Crystal, Space group, Case, Functional, Remark, Result
hexagonal 2H-WSe2 (P63/mmc) with W sites 4.17% occupied by Sn (6.7×10²⁰ dopants/cm³), -, "layered bulk crystal, neutral dopants repeated periodically, lattice constants of the undoped crystal (r2SCAN+rVV10), site symmetry -6m2, SOC excluded", TASK on r²SCAN+rVV10 geometries, "not checked against measurements; another form is close in energy, and other methods may prefer it", shift of the conduction band edge on doping (aligned at the host's cores) 0.007 eV; spectral weight kept by the conduction band edge 85 %; share of the conduction band edge on Sn 1.9 %; spin splitting of the conduction band edge (minority minus majority) 0.101 eV
bare α-Al2O3(0001), -, "band of the umbrella of CH3 bonded to Si (3 modes per cell) at the reacting site after the step SiMe3Cl → SiMe3* + Cl*, 1.4 nm² cell", PBEsol, "such values missed their lab check in r2SCAN+rVV10; other bonds also changed, which the equation doesn't show; the product may have lower forms", harmonic wavenumber (intensity-weighted mean) 1203 cm-1
Sb-for-Si substitutional defect at the coincidence heterointerface between C54 TiSi2(001) and bcc Ta(110), -, "1.18 nm² of interface per impurity atom, 6:15 surface cell coincidence, in-plane misorientation 10.7°, Ta slab strained by 1.6% and 0.2%, a axis shortest and c axis longest", r2SCAN, "this method missed its lab check; an idealized interface, with no sites tried inside the Ta; the conductor would break within itself first", Rice-Wang change in the work of separation per solute atom (negative if embrittling) (solute on the Ta fracture surface) -1.34 eV; change in the work of separation per area (solute on the Ta fracture surface) -0.18 J/m²
amorphous InGaZnO_x (In/Ga/Zn molar ratio 1/3/6), -, "H atom (of a hydroxyl; nearest O at 0.969 and 2.52 Å; its O has Zn at 1.96 Å (which has 4 O), Zn at 2.01 Å (4 O)) at interstitial H (charge -1; as a hydroxyl; nearest metals Ga at 2.3 Å, Zn at 2.3 Å, Zn at 2.6 Å, Zn at 2.7 Å and Zn at 2.8 Å)", r2SCAN, "such values missed their lab check, which had only other elements; a learned potential made the glass; metals trap two of the electrons, and in HSE06 such forms are almost never as stable as charge +1", quadrupole coupling C_Q of ²H 0.284 MHz; field-gradient asymmetry η 0.01
free-standing (101) slab of monoclinic (P21/c) ZrO2 with 8 cation layers, -, each surface carrying 2 added H2O per 42 Å², LDA on r²SCAN+rVV10 geometries, not checked against measurements, energy relative to the bulk monoclinic (P21/c) phase and free H2O at 0 K 72.8 meV per cation
HfZrO4, "Pc, monoclinic", "pair made of an aluminum dopant on a hafnium site and a titanium dopant on a hafnium site, polar orthorhombic phase, Hf and Zr in alternate (001) planes, charge -2, spin 1/2, about C1 symmetry, nucleus: O with 1 Ti at 1.98 Å and 2 Zr at 2.04 to 2.16 Å, 1.98 Å from the atom with the most spin", HSE06, -, isotropic ¹⁷O hyperfine coupling a 3.77 MHz; axial ¹⁷O hyperfine coupling b (A∥ = a + 2b) -0.68 MHz; quadrupole coupling eQVzz/h of ¹⁷O 1.53 MHz; field-gradient asymmetry η 0.52; net spin on the atom (in its Voronoi cell) -0.003 electrons; net s spin on the atom (in its PAW sphere) -0.001 electrons
amorphous In-Ga-Zn oxide (In:Ga:Zn = 2:1:2), -, "Zn atom (bonded to 4 O; 1.98 Å from the defect) at an O vacancy (charge +2; the missing O was bonded to 1 In, 1 Ga and 1 Zn; nearest metals Ga at 1.9 Å, Zn at 2.0 Å, In at 2.6 Å, Ga at 3.3 Å and Ga at 3.3 Å)", r2SCAN, such values missed their lab check; a learned potential made the glass; includes a lasting rearrangement of the glass, quadrupole coupling C_Q of ⁶⁷Zn -13.5 MHz; field-gradient asymmetry η 0.31
Pd substituted at the Ta position in non-crystalline Ta50C25N25, -, site average, PBEsol on r²SCAN geometries, not checked against measurements; a learned potential made the glass, substitution energy (against bulk Pd and bulk Ta) 1.69 eV